Computed values

Q: What does r2SCAN+rVV10 give for neutral interstitial O (Oᵢ) in francium sodium iron chloride (Fr₂NaFeCl₆) [Fm3̄m, no. 225] (simulation box of 30 atoms)?
A: The total spin moment per cell is 17 Bohr magnetons and the largest local magnetic moment (spin contribution) is 4.072 Bohr magnetons.

Q: What does DFT (LDA) give for Pb substituting for Na in CsRbNa2S2 [P4mm] (1 in 8) (remark: doubtful: the moment doesn't fit the electron count, so bands are partly filled on this k-mesh)?
A: The total spin moment per cell is 0.775 Bohr magnetons and the largest local magnetic moment (spin contribution) is 0.106 Bohr magnetons.

Q: What does DFT (LDA) give for a neutral As vacancy (site 2 of 5) in In8P3As5 [P3m1] (48-atom cell) (remark: doubtful)?
A: The total spin moment per cell is 0.290 Bohr magnetons and the largest local magnetic moment (spin contribution) is 0.048 Bohr magnetons.

Q: What does DFT-PBEsol give for Ni substituting for Pd in L12 Pd3Sn [Pm-3m] (1 in 24) (remark: doubtful: the moment doesn't fit the electron count, so bands are partly filled on this k-mesh)?
A: The total spin moment per cell is 0.572 Bohr magnetons and the largest local magnetic moment (spin contribution) is 0.177 Bohr magnetons.

Task: estimate the DFT-PBEsol result for Bi at the Zn position (BiZn) (next to 4 S) in CdZn₃S₂Se₂ [R3m, no. 160] (substituted fraction x = 1/12) (remark: doubtful: the moment doesn't fit the electron count, so bands are partly filled on this k-mesh).
Answer: total spin moment per cell 0.704 Bohr magnetons and largest local magnetic moment (spin contribution) 0.191 Bohr magnetons

Task: estimate the DFT-PBEsol result for Bi at the Pb position (BiPb) in potassium lead oxide (K₂PbO₃) [Cmc2₁, no. 36] (substituted fraction x = 1/6) (remark: doubtful: the moment doesn't fit the electron count, so bands are partly filled on this k-mesh).
Answer: total spin moment per cell 0.889 Bohr magnetons and largest local magnetic moment (spin contribution) 0.160 Bohr magnetons

Task: estimate the DFT-r2SCAN result for Au substituting for Mo in scheelite-type BaMoO4 [I41/a] (1 in 4).
Answer: total spin moment per cell 3 Bohr magnetons and largest local magnetic moment (spin contribution) 0.591 Bohr magnetons

Q: What does TASK give for a neutral Cd-site vacancy (VCd) in CdSnSiO₅ [C2/c, no. 15] (simulation box of 48 atoms)?
A: The total spin moment per cell is 2.001 Bohr magnetons and the largest local magnetic moment (spin contribution) is 0.790 Bohr magnetons.

Task: estimate the r2SCAN+rVV10 result for Cd at the In position (CdIn) in silver zinc indium telluride (AgZn₂InTe₄) [I4̄2m, no. 121] (substituted fraction x = 1/4) (remark: doubtful).
Answer: total spin moment per cell 0.230 Bohr magnetons and largest local magnetic moment (spin contribution) 0.023 Bohr magnetons

Task: estimate the r2SCAN+rVV10 result for Ga at the Mg position (GaMg) in magnesium titanium oxide (Mg₆TiO₈) [Fm3̄m, no. 225] (substituted fraction x = 1/24).
Answer: total spin moment per cell 1 Bohr magnetons and largest local magnetic moment (spin contribution) 0.336 Bohr magnetons

Q: What does DFT-r2SCAN give for a neutral Li-site vacancy (VLi) (site 5 of 5) in Li₈TeSe₃O₁₆ [P2, no. 3] (simulation box of 28 atoms)?
A: The total spin moment per cell is 1.002 Bohr magnetons.

Task: estimate the DFT-r2SCAN result for F substituting for O in Na2SO3 [P-3] (1 in 18).
Answer: total spin moment per cell 1 Bohr magnetons and largest local magnetic moment (spin contribution) 0.196 Bohr magnetons

Task: estimate the DFT (LDA) result for In substituting for Sn (site 2 of 4) in Pb2Sn4Se5Te [P3m1] (1 in 12) (remark: doubtful: the moment doesn't fit the electron count, so bands are partly filled on this k-mesh).
Answer: total spin moment per cell 0.556 Bohr magnetons and largest local magnetic moment (spin contribution) 0.090 Bohr magnetons

Task: estimate the DFT-r2SCAN result for Mn at the Mg position (MnMg) (10-fold site) in intermetallic Mg₄AuSn [R3̄m, no. 166] (substituted fraction x = 1/16) (remark: doubtful).
Answer: total spin moment per cell 3.681 Bohr magnetons

Task: estimate the DFT-PBEsol result for barium manganese zinc selenide (BaMnZnSe₃) [Cmcm, no. 63].
Answer: total spin moment per cell 30 Bohr magnetons and largest local magnetic moment (spin contribution) 4.428 Bohr magnetons

Task: estimate the DFT-PBEsol result for Cl at the F position (ClF) in strontium chromium fluoride (SrCrF₄) [I4/mcm, no. 140] (substituted fraction x = 1/16).
Answer: total spin moment per cell 16 Bohr magnetons and largest local magnetic moment (spin contribution) 3.180 Bohr magnetons